First-principles data

compound & case & functional & average DOS within approximately ±0.2 eV of the Fermi level [states/eV per atom] \\
\hline
tantalum disulfide & 2D form, 2L, θ = 180°, S atop S & LDA & 0.759 \\